Task: estimate the PBEsol result for Pd₅Ag₃ [C2/m] (C2/m-ordered, unlike-pair fraction 54%).
Answer: energy relative to the Imm2 order -0.246 meV/atom